Calculated properties

DFT (PBE) run on As₂PbSi (R3m, #160) finished: mean density of states in a window of roughly ±0.2 eV centred on EF = 0.436 states/eV per atom